Computed values

We ran GW (G0W0@HSE06) on SnMg3Si2O8 (space group C2/m) (+2% biaxial strain in the (100) plane) and found that its calculated band gap E_g is 4.4 eV.